The 36 Ga atoms in amorphous oxide of Ga and Zn in the atomic ratio 1:1 (defect-free, melt-quenched sample 6) was studied in LAK on r2SCAN geometries (remark: such values missed their lab check; a learned potential made the glass), where its absolute gallium-71 quadrupolar coupling C_Q averaged over all gallium atoms equals 15.0 MHz, its site-averaged magnitude of the ⁷¹Ga NMR quadrupolar coupling C_Q (32 sites with 4 O in the first coordination shell) equals 15.2 MHz and its site-averaged magnitude of the ⁷¹Ga NMR quadrupolar coupling C_Q (4 sites with 5 O in the first coordination shell) equals 13.6 MHz.
The 24 Ga atoms in amorphous In-Ga-Zn-O (In:Ga:Zn = 3:2:1) (defect-free, melt-quenched sample 8) was studied in r2SCAN with semicore states (remark: such values missed their lab check; a learned potential made the glass), where its absolute gallium-71 quadrupolar coupling C_Q averaged over all gallium atoms equals 16.0 MHz, its site-averaged magnitude of the ⁷¹Ga NMR quadrupolar coupling C_Q (15 sites with 4 O in the first coordination shell) equals 17.4 MHz and its site-averaged magnitude of the ⁷¹Ga NMR quadrupolar coupling C_Q (9 sites with 5 O in the first coordination shell) equals 13.6 MHz.
Within LAK on r2SCAN geometries, the 60 Ga atoms in amorphous oxide of Ga and Zn in the atomic ratio 5:1 (defect-free, melt-quenched sample 7) (remark: such values missed their lab check; a learned potential made the glass) is found to have an absolute gallium-71 quadrupolar coupling C_Q averaged over all gallium atoms of 16.9 MHz, a site-averaged magnitude of the ⁷¹Ga NMR quadrupolar coupling C_Q (41 sites with 4 O in the first coordination shell) of 16.3 MHz, a site-averaged magnitude of the ⁷¹Ga NMR quadrupolar coupling C_Q (16 sites with 5 O in the first coordination shell) of 17.4 MHz and a site-averaged magnitude of the ⁷¹Ga NMR quadrupolar coupling C_Q (3 sites with 6 O in the first coordination shell) of 22.1 MHz.